First-principles data

We ran PBEsol (partly with r²SCAN force constants) + T-matrix and Boltzmann transport on an interstitial Al atom in wurtzite GaN (charge +1, no free-carrier scattering, 1e20 defects/cm³, 300 K, relaxation-time approximation) (remark: the same calculation in r2SCAN missed its lab check on dopants that give free carriers; the defect's scattering is probably a little low; rough, as an atom is too loosely held to be harmonic) and found that its frequency below which phonons contribute 50% of κ_L is 2.5 THz and its MFP below which phonons contribute 50% of the lattice thermal conductivity is 260 nm.